formula, symmetry, case, method, remark, result, experiment
Y8Sb3Te4S, R-3m, "manganese replacing antimony, 1 out of 6", HSE06, doubtful: it includes the strain energy of another functional's geometry, ΔE_sub 5.70 eV, -
TaNb10, C2/m, "(100) surface, 16.2 Å film", HSE12s, doubtful: it includes the strain energy of another functional's geometry, surface energy per unit area 2.44 J m-2, -
BaBe2ZnB2O6F2, P-3, "N substituting for O, 16.7% N", r²SCAN, doubtful, computed largest energy gap near the Fermi level 3.135 eV, -
KBa3Ru2O9, P-3m1, -, HSE12s, not the ground state, largest local spin magnetic moment μ_spin 1.533 μ_B, -
TiCoNi2Al4, P4/mmm, "neutral interstitial hydrogen, supercell of 32 atoms", MS0, -, D(E) averaged from about 0.4 eV below to about 0.4 eV above E_F 0.504 states/eV per atom, -
α-As2Te3, -, -, evGW0@r²SCAN, -, computed largest energy gap near the Fermi level 0.774 eV; computed HOMO-LUMO energy gap ΔE_HL 0.774 eV, band gap = 1.0 eV (298 K)
ZrTaC, C2/m, "(110) facet, 9.1 Å thick", r²SCAN, -, surface energy per unit area 2.83 J m-2, -
KRh2P2, I4/mmm, "(100) facet, 7.8 Å thick", HSE06, -, computed band gap 0.00 eV, -
GdCrO3, Pnma, -, HISS, not the ground state, magnetic moment 2.00 μB per atom, -
Ca2Bi2O7, Imma, -, PBEsol, -, atomic volume 14.1 A^3/atom, -
Cd3Zn3S2Te2Se2, Pm, -, r²SCAN, -, formation enthalpy -0.70 eV per atom, -
Ni3Cu2Ga, P-3m1, "(11-20) facet, 7.9 Å thick", r²SCAN, -, surface energy per unit area 1.88 J m-2, -
Ti6RuCu5, P4mm, "neutral antisite titanium on the ruthenium sublattice, 48-atom supercell, elemental reference states", vdW-DF2, doubtful: it includes the strain energy of another functional's geometry, formation energy E_f 1.10 eV, -
Ti3AuC, Pm-3m, "magnesium replacing titanium, 1 out of 21", r²SCAN+SOC, doubtful: it includes the strain energy of another functional's geometry, ΔE_sub 1.28 eV, -
LuF3, Pm-3m, "O substituting for F, 1 in 24", PBEsol, -, computed largest energy gap near the Fermi level 5.343 eV; computed HOMO-LUMO energy gap ΔE_HL 0.000 eV, -
Ta3TiC4, R-3m, "(11-20) surface, 4.7 Å film", r²SCAN, -, surface energy per unit area 3.78 J m-2, -
Sr3ScRhO6, R-3c, "In substituting for Sr, 1 in 12", PBEsol, -, total spin moment m_s of the cell 0.987 μ_B; largest local spin magnetic moment μ_spin 0.187 μ_B, -
FeCo4Ge, -, "(100) surface slab, slab thickness of about 15 Å, indexed in the ordered cell, Co atoms nearest the surface replaced with Pt", HSE06, -, magnetic moment 1.44 μB per atom, -
ordered NaNbSe1.5S0.5, P3m1, "neutral sodium-site vacancy (next to 3 S and 3 Se), 32-atom supercell, elemental reference states", r²SCAN+rVV10, -, formation energy E_f 1.51 eV, -
AgCrTiS4, I212121, "bismuth replacing titanium, 1 out of 4", PBEsol+U, "doubtful: the moment doesn't fit the electron count, so bands are partly filled on this k-mesh", total spin moment m_s of the cell 11.15 μ_B; largest local spin magnetic moment μ_spin 3.206 μ_B, -
ordered Hf0.75Zr0.25S1.75Te0.25, P3m1, "phosphorus replacing sulfur (site 4 of 7), 1 out of 28", rVV10, -, D(E) averaged from about 0.4 eV below to about 0.4 eV above E_F 0.191 states/eV per atom, -
YSc2N3, Pmmn, "carbon replacing nitrogen (next to 4 Sc and 2 Y), doped with 8.33% carbon", HSE06, "doubtful: the run may have ended in a false, metastable or unconverged electronic or spin state", computed largest energy gap near the Fermi level 0.421 eV; computed HOMO-LUMO energy gap ΔE_HL 0.000 eV; total spin moment m_s of the cell 0.250 μ_B; largest local spin magnetic moment μ_spin 0.137 μ_B, -
Zr2Nb2C3, R-3m, "(11-20) surface, 8.0 Å film", HSE06, -, D(E) averaged from about 0.2 eV below to about 0.2 eV above E_F 0.452 states/eV per atom, -
Y2Cu2Ga, Cmmm, "(110) facet, 11.6 Å thick", SG4, doubtful: it includes the strain energy of another functional's geometry, surface energy per unit area 1.52 J m-2, -